Task: estimate the r2SCAN result for a (11-20)-oriented surface of VMoMnFeAl [R3m, rhombohedral] (4.1 Å film).
Answer: surface energy per unit area 2.7 J/m2

Task: estimate the LDA result for the point defect $\mathrm{Cu_{Ge}}$ (4-fold site) in Sr$_2$Ir$_4$InGe$_3$ [C222, orthorhombic] (1 in 9) (remark: doubtful: it includes the strain energy of another functional's geometry).
Answer: energy of substitution 1.1 eV

Q: What does PBEsol give for Au$_2$CuZn$_4$ [R-3m, rhombohedral] (remark: without LO-TO splitting)?
A: The highest Γ-point phonon frequency is 187 cm⁻¹.

Q: What does LDA give for a (001)-oriented surface of SrAg$_2$Te$_2$ [C2/c, monoclinic] (10.1 Å film)?
A: The computed band gap is 1.5 eV.

Q: What does HSE06 give for the neutral point defect $\mathrm{Sb_{P}}$ in ordered GaP$_{0.2}$Sb$_{0.8}$ [I-4, tetragonal] (40-atom cell, from the pure elements) (remark: doubtful: it includes the strain energy of another functional's geometry)?
A: The E$_{form}$ is 0.5 eV.

Q: What does r2SCAN give for a (110) film of LaPtAs (about 7 Å thick (on the ordered crystal's own axes))?
A: The ionisation energy is 3.6 eV.

Q: What does PBEsol give for Cu substituting for Ni (site 1 of 5) in Fe3CoNi12 [P4/mmm] (8.33% Cu)?
A: The density of electronic states g(E) within roughly 0.4 eV on either side of the Fermi level is 1.040 states/eV per atom, the degree of spin polarisation around E$_F$ is -67.04 %, the total spin magnetic moment of the cell is 17.1 μ_B and the maximum spin magnetic moment on a single atom is 2.848 μ_B.

Task: estimate the PBEsol result for Rb₃RhCl₂F₄ [#12].
Answer: volume 25 A^3/atom

Q: What does LDA give for the point defect $\mathrm{N_{O}}$ in Ag$_2$NiO$_2$ [R-3m, rhombohedral] (25% N)?
A: The density of electronic states g(E) within roughly 0.4 eV on either side of the Fermi level is 0.368 states/eV per atom, the degree of spin polarisation around E$_F$ is 13.58 %, the total spin magnetic moment of the cell is 0.378 μ_B and the maximum spin magnetic moment on a single atom is 0.241 μ_B.

Task: estimate the HSE06 result for Li$_3$PS$_3$O [Cm, monoclinic].
Answer: computed band gap 4.2 eV

Task: estimate the HSE06 result for Cs$_2$Pd$_3$S$_4$ [Fmmm, orthorhombic].
Answer: computed band gap 2.4 eV

Task: estimate the HSE06+D3(BJ) result for a freestanding sheet of Ni$_5$SiSe$_2$ [I4/mmm, tetragonal] (2 layers).
Answer: vacuum work function 4.9 eV

Task: estimate the mBEEF result for the point defect $\mathrm{W_{Sn}}$ (6-fold site) in tritin tetroxide (Sn$_3$O$_4$) [P2$_1$/c, monoclinic] (1 in 12) (remark: doubtful: the moment doesn't fit the electron count, so bands are partly filled on this k-mesh).
Answer: total spin magnetic moment of the cell 1.778 μ_B and maximum spin magnetic moment on a single atom 1.115 μ_B

Q: What does WC give for the neutral point defect $\mathrm{V_{Na}}$ in Na$_2$LiRhH$_6$ [Fm-3m, cubic] (40-atom cell)?
A: The total spin magnetic moment of the cell is 1 μ_B and the maximum spin magnetic moment on a single atom is 0.139 μ_B.

Task: estimate the HSE06 result for NaLi$_2$BiO$_4$ [Fmmm, orthorhombic].
Answer: computed band gap 2.5 eV

Q: What does PBEsol give for Pd$_4$AuIn [C2/m, monoclinic]?
A: The Debye temperature Θ$_D$ from the average sound velocity is 266.8 K.

Q: What does PBEsol give for Ba$_3$FeSn$_2$O$_9$ [P-3m1, trigonal]?
A: The density of electronic states g(E) within roughly 0.4 eV on either side of the Fermi level is 0.171 states/eV per atom, the degree of spin polarisation around E$_F$ is 8.94 % and the maximum spin magnetic moment on a single atom is 3.164 μ_B.

Q: What does r2SCAN give for Ta$_3$Mo$_2$ [I4/mmm, tetragonal]?
A: The volume is 17 A^3/atom.

Task: estimate the PBEsol result for Mn6GeGa [Amm2].
Answer: cell length a 4.094 angstrom, b-axis lattice constant 5.295 angstrom, unit-cell edge length c 8.559 angstrom, mass density 8.447 g/cm3, average nearest-neighbor distance ⟨d$_{NN}$⟩ 2.417 angstrom and average distance d$_{avg}$ from Mn to the 12 nearest atoms 2.543 angstrom

Q: What does r2SCAN give for zirconium silicate (ZrSiO$_4$) [C2/c, monoclinic] (remark: doubtful)?
A: The conduction-band effective mass is 3.84 mₑ.

Q: What does HSE06 give for Ba2CuF6 [Cmce] (remark: doubtful)?
A: The computed widest band gap in the vicinity of the Fermi level is 4.751 eV.

Q: What does optB88-vdW give for the point defect $\mathrm{Cd_{In}}$ in antiperovskite Ni$_3$InN (1 in 8)?
A: The density of electronic states g(E) within roughly 0.4 eV on either side of the Fermi level is 0.503 states/eV per atom.

Q: What does HSE06 give for a (100)-oriented surface of Ti$_2$Ta$_5$ [I4/mmm, tetragonal] (4.9 Å film)?
A: The density of electronic states g(E) within roughly 0.2 eV on either side of the Fermi level is 0.728 states/eV per atom.

Q: What does r2SCAN give for Ir substituting for V in D022 VPt3 [I4/mmm] (1 in 8)?
A: The cell length a is 3.865 angstrom, the unit-cell edge length c is 7.901 angstrom, the average distance from the dopant site to its 12 nearest neighbors is 2.776 angstrom and the volumetric strain based on volume per atom is 0.187 %.